Computed values

GdB2O4(OH) [P21/c] by hybrid DFT (HSE06) → theoretical bandgap 6.8 eV
monoclinic indium germanate by G0W0 with spin-orbit coupling → theoretical bandgap 4.5 eV [measured: band gap 4.43 eV]
Mg4HgSe5 [R3m, #160] by hybrid DFT (HSE06) → theoretical bandgap 1.7 eV
Ag4TeS5 [P-1, #2] by DD-RSH-CAM with spin-orbit coupling → theoretical bandgap 1.4 eV
ScSbSe3 [R3m, #160] by hybrid DFT (HSE06) → theoretical bandgap 1.1 eV
BaSr7Sn8F48 [Fm-3m] by r2SCAN0 → theoretical bandgap 9.6 eV
Li18Ta17ReO36 [Cm, #8] by DFT (r2SCAN) → theoretical bandgap 1.2 eV
cubic barium tin oxide by DD-r2SCANH with spin-orbit coupling → theoretical bandgap 3.7 eV [measured: band gap 3.1 eV (perovskite)]
TlGd2CuSe4 [Cmcm, #63] by hybrid DFT (HSE06) → theoretical bandgap 1.5 eV
stannite Cu2ZnSiTe4 [I-42m, #121] by an optimally tuned hybrid with spin-orbit coupling → theoretical bandgap 1.0 eV [measured: band gap 1.47 eV (tetragonal)]
LaIr3Ge2 [P6/mmm, #191] by DFT (r2SCAN) → theoretical bandgap 0.0 eV
Zn3BeS4 [I-42m, #121] by hybrid DFT (HSE06) → theoretical bandgap 4.0 eV
MgV3O7 [Pnma] by r2SCAN+U → theoretical bandgap 2.2 eV
Ag3Sn2Si3P6 [I-43m, #217] by hybrid DFT (HSE06) → theoretical bandgap 0.5 eV
ZrMn6GaSi5 [P-6m2, #187] by DFT (r2SCAN) → theoretical bandgap 0.0 eV
YSGG garnet by hybrid DFT (HSE06) → theoretical bandgap 5.5 eV